{"formula": "CsTl2MnBr6", "sg": "P21/c", "xc": "r2SCAN+U+rVV10", "nearest neighbours (Mn–Br) [Å]": 2.50, "nearest neighbours (Tl–Br) [Å]": 3.10, "nearest neighbours (Cs–Br) [Å]": 3.48}
{"formula": "hexagonal Au2InGa2", "sg": "P6_3/mmc", "xc": "DFT (r2SCAN)", "states at the Fermi level per eV per atom of its element (Au 5d)": 0.078, "states at the Fermi level per eV per atom of its element (In 5s)": 0.076, "states at the Fermi level per eV per atom of its element (In 5p)": 0.34, "states at the Fermi level per eV per atom of its element (Ga 4s)": 0.081, "states at the Fermi level per eV per atom of its element (Ga 4p)": 0.36}
{"formula": "monoclinic Yb2AmTaO6", "sg": "P2_1/c", "xc": "DFT (r2SCAN)", "nearest neighbours (Ta–O) [Å]": 1.98, "nearest neighbours (Yb–O) [Å]": 2.28, "nearest neighbours (Am–O) [Å]": 2.32}
{"formula": "BaSrCuTe3", "sg": "Cmcm", "xc": "r2SCAN+rVV10", "plasma frequency [eV]": 1.71, "rms Fermi velocity [×10⁵ m/s]": 2.72, "resistivity times mean free path [×10⁻¹⁶ Ω m²]": 46.7, "lowest plasma frequency [eV]": 0.93, "highest plasma frequency [eV]": 2.42, "resistivity times mean free path along best axis [×10⁻¹⁶ Ω m²]": 24.5}
{"formula": "tetragonal Ni5Pt4Au", "sg": "P4/mmm", "xc": "DFT (r2SCAN)", "states at the Fermi level [per eV per atom]": 1.02}
{"formula": "cubic NiRh7", "sg": "Fm-3m", "xc": "DFT (r2SCAN)", "interband ε2 (0.5 eV)": 122, "interband ε2 (0.75 eV)": 76, "interband ε2 (1 eV)": 60, "interband ε2 (1.25 eV)": 50, "interband ε2 (1.5 eV)": 45, "interband ε2 (2 eV)": 27}
{"formula": "Mg3Pt2Sn", "sg": "Pmc21", "xc": "DFT (r2SCAN)", "interband ε2 (0.5 eV)": 95, "interband ε2 (0.75 eV)": 71, "interband ε2 (1 eV)": 54, "interband ε2 (1.25 eV)": 38, "interband ε2 (1.5 eV)": 31, "interband ε2 (2 eV)": 15}
{"formula": "tetragonal V5W4Pd", "sg": "P4/mmm", "xc": "DFT (r2SCAN)", "magnetisation [T]": 0.13, "spin polarisation at Fermi level [%]": 32}
{"formula": "Sr2AlRuO6", "sg": "R-3m", "case": "99Ru Mössbauer spectrum", "xc": "DFT (r2SCAN)", "isomer shift against Ru metal (Ru) [mm/s]": 0.06, "quadrupole coupling (Ru) [mm/s]": 0.01, "field gradient Vzz (Ru) [×10²¹ V/m²]": 0.121, "field gradient's asymmetry (Ru)": 0.00}
{"formula": "tetragonal La5Ni2Sb", "sg": "I4/mcm", "xc": "DFT (r2SCAN)", "plasma frequency [eV]": 2.10, "rms Fermi velocity [×10⁵ m/s]": 2.39, "resistivity times mean free path [×10⁻¹⁶ Ω m²]": 28.9, "lowest plasma frequency [eV]": 1.90, "highest plasma frequency [eV]": 2.20, "resistivity times mean free path along best axis [×10⁻¹⁶ Ω m²]": 26.6}
{"formula": "tetragonal Sr2Ag3Sn4Ge", "sg": "P-4m2", "xc": "DFT (r2SCAN)", "electrons per atom (filled shells, Ag 4d)": 9.8, "band centre from the Fermi level (filled shells, Ag 4d) [eV]": -5.24, "electrons per atom (filled shells, Sn 5s)": 1.6, "band centre from the Fermi level (filled shells, Sn 5s) [eV]": -7.34, "electrons per atom (filled shells, Sn 5p)": 3.2, "band centre from the Fermi level (filled shells, Sn 5p) [eV]": -2.72}
{"formula": "trigonal CsLa(SeO4)2", "sg": "P-3", "xc": "DFT (r2SCAN)", "electron mass (in the ab plane) [m_e]": 0.80, "electron mass (along c) [m_e]": 0.74}
{"formula": "orthorhombic Cs3TlO2", "sg": "Pmmn", "xc": "r2SCAN+rVV10", "hole mass (along a) [m_e]": 1.5, "hole mass (along c) [m_e]": 3.4, "hole mass (along b) [m_e]": 20}
{"formula": "monoclinic Co2Ni8Pt", "sg": "C2/m", "xc": "DFT (r2SCAN)", "elastic constant (C46) [GPa]": -7.1}
{"formula": "CuO", "sg": "P42/mmc", "xc": "DFT (r2SCAN)", "field gradient Vzz (Cu) [×10²¹ V/m²]": 1.25, "field gradient's asymmetry (Cu)": 0.63, "quadrupole coupling size (Cu) [MHz]": 6.63, "highest NQR line (Cu) [MHz]": 3.53, "field gradient Vzz (O) [×10²¹ V/m²]": -0.60, "field gradient's asymmetry (O)": 0.84}
{"formula": "orthorhombic Cs3NaGe4", "sg": "Cmcm", "xc": "DFT (r2SCAN)", "electron mass (along b) [m_e]": 0.40, "electron mass (along a) [m_e]": 0.46, "electron mass (along c) [m_e]": 0.51}
{"formula": "triclinic C8H15ClN2O", "sg": "P-1", "xc": "r2SCAN+rVV10", "quadrupole coupling size (Cl) [MHz]": 1.09, "highest NQR line (Cl) [MHz]": 0.599}
{"formula": "K4TlF5", "sg": "I4/m", "xc": "DFT (r2SCAN)", "electron density of states mass [m_e]": 2.0, "effective density of conduction states at 300 K [per cm³]": 7.3e+19, "distance to the next conduction band [eV]": 0.51, "hole mass [m_e]": 1.3, "hole density of states mass [m_e]": 5.6, "effective density of valence states at 300 K [per cm³]": 3.3e+20}
{"formula": "rhombohedral CaCuF6", "sg": "R-3m", "xc": "DFT (r2SCAN)", "nearest neighbours (Cu–F) [Å]": 1.82, "nearest neighbours (Ca–F) [Å]": 2.50}
{"formula": "trigonal YMgIr2Ga2", "sg": "P-3m1", "xc": "DFT (r2SCAN)", "interband ε2 (0.5 eV)": 50, "interband ε2 (0.75 eV)": 42, "interband ε2 (1 eV)": 23, "interband ε2 (1.25 eV)": 26, "interband ε2 (1.5 eV)": 29, "interband ε2 (2 eV)": 19}
{"formula": "cubic Fr2LiPuI6", "sg": "Fm-3m", "xc": "r2SCAN+rVV10", "mean electron mass [m_e]": 17.00}
{"formula": "tetragonal Zr2NbFe5B2", "sg": "P4/mbm", "xc": "DFT (r2SCAN)", "volume [Å³/atom]": 11.8}
{"formula": "triclinic C22H24S2", "sg": "P-1", "xc": "r2SCAN+rVV10", "distance to the next valence band [eV]": 0.51}
{"formula": "orthorhombic EuPtIn", "sg": "Pnma", "xc": "DFT (r2SCAN)", "elastic constant (C44) [GPa]": 42.6, "elastic constant (C55) [GPa]": 26.5, "elastic constant (C66) [GPa]": 26.8}
{"formula": "monoclinic K2LiScCl6", "sg": "P2_1/c", "xc": "hybrid DFT (HSE06)", "calculated least direct gap [eV]": 5.54, "calculated band gap with spin-orbit coupling [eV]": 5.53}
{"formula": "FePtGaO6", "sg": "P-31c", "xc": "r2SCAN+U", "electrons per atom (filled shells, Ga 4p)": 0.6, "band centre from the valence band top (filled shells, Ga 4p) [eV]": -4.47, "electrons per atom (filled shells, O 2p)": 4.9, "band centre from the valence band top (filled shells, O 2p) [eV]": -3.16}
{"formula": "orthorhombic Y2Ir3Si5", "sg": "Ibam", "xc": "DFT (r2SCAN)", "resistivity times mean free path along worst axis [×10⁻¹⁶ Ω m²]": 36.2}
{"formula": "cubic Ba2ZnRuO6", "sg": "Fm-3m", "xc": "DFT (r2SCAN)", "interband ε2 (0.5 eV)": 1.4, "interband ε2 (0.75 eV)": 0.18, "interband ε2 (1 eV)": 0.60, "interband ε2 (1.25 eV)": 0.64, "interband ε2 (1.5 eV)": 0.94, "interband ε2 (2 eV)": 8.6}
{"formula": "orthorhombic Cu3InS4", "sg": "Pmn2_1", "xc": "hybrid DFT (HSE06)", "calculated band gap [eV]": 0.00}
{"formula": "hexagonal DyRhSn", "sg": "P-62m", "xc": "DFT (r2SCAN)", "electrons per atom (filled shells, Dy 5d)": 2.1, "band centre from the Fermi level (filled shells, Dy 5d) [eV]": -2.38, "electrons per atom (filled shells, Rh 4d)": 8.4, "band centre from the Fermi level (filled shells, Rh 4d) [eV]": -2.29, "electrons per atom (filled shells, Sn 5s)": 1.3, "band centre from the Fermi level (filled shells, Sn 5s) [eV]": -7.78}
{"formula": "monoclinic LiDyP4O12 (lithium dysprosium tetraphosphate)", "sg": "C2/c", "xc": "DFT (r2SCAN)", "field gradient Vzz (Li) [×10²¹ V/m²]": -0.172, "field gradient's asymmetry (Li)": 0.29, "quadrupole coupling size (Li) [MHz]": 0.166, "highest NQR line (Li) [MHz]": 0.084}
{"formula": "rhombohedral Ba3AgPdO6", "sg": "R-3c", "xc": "DFT (r2SCAN)", "magnetisation [T]": 0.066, "spin polarisation at Fermi level [%]": -95}